Simulation summary

NH2- and H-passivated Si(100)-2×1 with one of each per dimer, lined up on opposite sides of the dimer row, reaction N-H* + Sn(NMe2)4 → N-Sn(NMe2)3* + HNMe2 (first ligand exchange), 1.18 nm² supercell by HSE06-D3(BJ)//r2SCAN+rVV10 with a ωB97M-V cluster correction (remark: r2SCAN+rVV10 missed its lab check on barriers) → activation barrier (from the adsorbed state) 0.68 eV, transition-state energy (relative to the separated reactants) -0.24 eV, reverse barrier (from the adsorbed products) 0.61 eV, overall barrier (largest rise from any state to a later one, desorption included) 0.68 eV